We ran r²SCAN+D3(BJ) on Hf<sub>2</sub>NbSnS<sub>8</sub> in P2/m, monoclinic and found that its formation energy from the elements is -1.36 eV/atom.
When Ta<sub>2</sub>NbMo<sub>5</sub> in I4/mmm, tetragonal is calculated with MS-PBEl, the formation energy from the elements is -0.15 eV/atom.
When beta-yttrium disilicate is calculated with MACE-MPA-0 (machine-learned potential), the formation energy from the elements is -3.40 eV/atom.
When Cd4Zn3S6Se in R3m is calculated with PET-OMat-S+D3(BJ) (machine-learned potential), the formation energy from the elements is -0.70 eV/atom.
We ran HSE06 on Al3HfRh8 in P3m1 (remark: doubtful: it includes the strain energy of another functional's geometry) and found that its formation energy from the elements is -0.44 eV/atom.
We ran RPA@r²SCAN on MgGa in C2/m, monoclinic and found that its formation energy from the elements is -0.10 eV/atom. Measurements on MgGa (I41/a) find a formation enthalpy of -26 kJ/mol, or -0.13474 eV/atom (referred to solid Mg and solid Ga).
We ran LDA on Cu<sub>3</sub>In<sub>2</sub>Sn<sub>3</sub> in R-3m, rhombohedral and found that its formation energy from the elements is 0.24 eV/atom.
When Si<sub>2</sub>CAs<sub>4</sub> in Aea2, orthorhombic is calculated with rMS-RPBEl (remark: doubtful: it includes the strain energy of another functional's geometry), the formation energy from the elements is 0.49 eV/atom.
When ordered Fe<sub>2</sub>Ga<sub>0.5</sub>Al<sub>0.5</sub>N in P-6m2, hexagonal is calculated with PBEsol, the formation energy from the elements is -0.23 eV/atom.
We ran HSE06 on Mo2Ru7Co in P3m1 (remark: doubtful) and found that its formation energy from the elements is 0.09 eV/atom.
When TiNb2Ir4Al in R-3m is calculated with optB88-vdW (remark: doubtful: it includes the strain energy of another functional's geometry), the formation energy from the elements is -0.56 eV/atom.
When ordered VTa<sub>0.5</sub>Nb<sub>0.5</sub>O<sub>4</sub> in Cmm2, orthorhombic (FM state) is calculated with PBEsol, the formation energy from the elements is -2.66 eV/atom.
When BaAu4Bi4 in I4/m is calculated with r2SCAN, the formation energy from the elements is -0.25 eV/atom.
When Sn<sub>2</sub>Nb<sub>2</sub>O<sub>7</sub> in C2/m, monoclinic is calculated with PBEsol, the formation energy from the elements is -2.17 eV/atom.
When VCrMnGe in F-43m, cubic is calculated with r²SCAN-L (remark: doubtful: it includes the strain energy of another functional's geometry), the formation energy from the elements is -0.18 eV/atom.
When CaSeF in C2/m, monoclinic is calculated with r2SCAN, the formation energy from the elements is -2.67 eV/atom.
When Hg<sub>7</sub>Ag<sub>2</sub> in P-31m, trigonal is calculated with PBEsol, the formation energy from the elements is 0.05 eV/atom.
When cobalt phosphosulfide in Pca2<sub>1</sub>, orthorhombic is calculated with PET-OMat-S (machine-learned potential), the formation energy from the elements is -0.58 eV/atom.
We ran HSE06+D3(BJ) on Nb<sub>3</sub>VS<sub>8</sub> in P-6m2, hexagonal and found that its formation energy from the elements is -1.24 eV/atom.
We ran TM on LaZrNbO<sub>6</sub> in P-31c, trigonal and found that its formation energy from the elements is -3.26 eV/atom.
We ran r2SCAN on V<sub>2</sub>Rh in I4/mmm, tetragonal and found that its formation energy from the elements is -0.29 eV/atom.
When H<sub>4</sub>MnP<sub>3</sub>NS<sub>6</sub> in R3, rhombohedral is calculated with PBEsol, the formation energy from the elements is -0.34 eV/atom.
We ran r2SCAN on ordered Mg<sub>0.5</sub>Cd<sub>0.5</sub>Pd<sub>2</sub>Ga in P4/mmm, tetragonal and found that its formation energy from the elements is -0.60 eV/atom.
When NbSeS in P-3m1, trigonal (ordered, space group P-3m1, 12% unlike pairs) is calculated with MS0 (remark: doubtful: it includes the strain energy of another functional's geometry), the formation energy from the elements is -0.90 eV/atom.